First-principles data

In experiments on TaN (phase not stated), the work function is 4.3 eV (film, approximate, gate metal). According to PBE, TaN(10-11) surface [P-62m, No. 189] (9.7 Å film) has a vacuum work function of 4.11 eV.
At the PBEsol level, MoAs$_2$(100) surface [C2/m, No. 12] (4.0 Å film) shows a vacuum work function of 4.54 eV.